PBEsol gives hcp Ag (remark: without LO-TO splitting) a highest-frequency Γ mode without LO–TO splitting of 178 cm⁻¹.
PBE+SOC predicts that a sheet of SiS2 (on the lattice of GeS2) has a conduction-band effective mass of 0.31 mₑ.
PET-OMat-S (machine-learned potential) predicts that RuPtGeSi (P21) (+1.5% biaxial strain in the (010) plane) has an energy relative to the unstrained structure of 3.939 meV per atom and an average in-plane normal stress (+ tensile, − compressive) of 2.808 GPa.
GFN1-xTB (tight binding) gives Si$_{2}$GeSn (Cm) (+5.4% shear strain between [010] and [100]) (remark: doubtful: the cells may differ in a second way, such as a distortion that only some of them made, so their differences needn't come from the stated change) an energy relative to the unstrained structure of 4.561 meV per atom and a shear stress of 1.237 GPa.
rev-vdW-DF2 gives YbGePCl (R3m) a mass per unit volume of 5.428 g cm⁻³, an average distance from each atom to its closest neighbor of 2.608 angstrom, a unit-cell edge length a of 3.811 angstrom, a c-axis lattice parameter of 22.77 angstrom and an average distance from the P site to its 6 nearest neighbors of 2.691 angstrom.
r2SCAN gives FeAu$_{7}$ (Im-3m) a net magnetic moment μ of 0.4 Bohr magnetons per atom.
LDA gives Pb$_{3}$C$_{2}$Ge (P3m1) a formation enthalpy of 1.2 eV atom⁻¹.
LDA gives rock salt NaF (Fm-3m) (-0.75% biaxial strain in the (111) plane) an energy relative to the unstrained structure of 0.380 meV per atom and an average in-plane normal stress (+ tensile, − compressive) of -0.741 GPa.
TPSS gives Ba$_{2}$CdHgSe$_{4}$ (Pmn2$_{1}$) (remark: doubtful: it includes the strain energy of another functional's geometry) a formation enthalpy of -1.3 eV atom⁻¹.
PBE+D3(BJ) predicts that AgBiO$_{2}$ (R-3m) (+1% biaxial strain in the (0001) plane) has an energy relative to the unstrained structure of 1.179 meV per atom and an average in-plane normal stress (+ tensile, − compressive) of 1.001 GPa.
GW (G0W0@PBEsol) predicts that hexagonal La$_{2}$O$_{3}$ (+2% uniaxial strain along [0001]) has a computed smallest valence-to-conduction band gap at the same k-point of 5.617 eV. Experimentally, La2O3 (C-form, Ia-3) has an optical gap of 5.6 eV (film, onset of strong absorption, UV absorption edge).
GFN1-xTB (tight binding) predicts that B4N3P (Cm) (-0.75% biaxial strain in the (001) plane) has an orientationally averaged effective hole mass (harmonic average) of 0.540 mₑ, an energy relative to the unstrained structure of 1.758 meV per atom and an average in-plane normal stress (+ tensile, − compressive) of -5.082 GPa.
PET-MAD-S 1.6+D3(BJ) (machine-learned potential) predicts that wolframite-type ScTaO$_{4}$ (P2/c) (-4.5% biaxial strain in the (001) plane, other dimensions held) has a lowest q = 0 optical phonon frequency ν$_{opt}$ (minus sign if imaginary) of 60.68 cm⁻¹.
PET-OMAD-S (machine-learned potential) gives AlNbO$_{4}$ (P-4m2) (at 5 GPa) a lowest q = 0 optical phonon frequency ν$_{opt}$ (minus sign if imaginary) of -98.03 cm⁻¹.
r2SCAN gives SrWO$_{3}$ (Pm-3m) a Poisson's ratio (Hill) of 0.326, a longitudinal acoustic velocity (polycrystalline average) of 6.223 km s⁻¹, an aggregate shear-wave velocity V$_{S}$ of 3.165 km s⁻¹ and a Debye temperature derived from elastic moduli of 452.5 K.
PBEsol predicts that Zr$_{4}$W$_{3}$N$_{7}$ (C2/m) (on the lattice of Zr4Nb3N7) has an electronic density of states near the Fermi level (within about 0.4 eV) of 0.272 states/eV per atom.
PBE0@PBE gives In2AlGaN4 (P3m1) (+1.6% uniaxial strain along [11-20], other dimensions held) a computed smallest valence-to-conduction band gap at the same k-point of 2.281 eV.
PBE predicts that Hf$_{5}$FeSb$_{2}$ (I4/mcm) has a formation enthalpy of -0.4 eV atom⁻¹.
HSE06 predicts that Cs2SnBr4Cl2 (I4/mmm) (on the lattice of Rb2SnBr4Cl2) has a computed smallest valence-to-conduction band gap at the same k-point of 2.496 eV.
MACE-MPA-0 (machine-learned potential) predicts that ScInO$_{3}$ (R-3) has a formation enthalpy of -2.6 eV atom⁻¹.
HSE06 predicts that CdHgZn$_{2}$S$_{4}$ (P3m1) (-3% biaxial strain in the (0001) plane) has a computed band gap of 1.6 eV.
PBE predicts that MgZn$_{5}$O$_{6}$ (Cm) (+0.8% biaxial strain in the (001) plane) has an orientationally averaged effective hole mass (harmonic average) of 0.581 mₑ, an energy relative to the unstrained structure of 0.825 meV per atom and an average in-plane normal stress (+ tensile, − compressive) of 1.342 GPa.
CHGNet 0.3.0 (machine-learned potential) predicts that MnAl$_{2}$O$_{4}$ spinel has an atomic volume of 10 A^3/atom.
optB88-vdW gives NbW (Cmmm) (-0.75% uniaxial strain along [010]) an electronic density of states near the Fermi level (within about 0.2 eV) of 0.609 states/eV per atom, an average v$_{F}$ of 7.750 10⁵ m/s, an energy relative to the unstrained structure of 0.628 meV per atom and a longitudinal stress in uniaxial tension (+) or compression (−) of -1.529 GPa.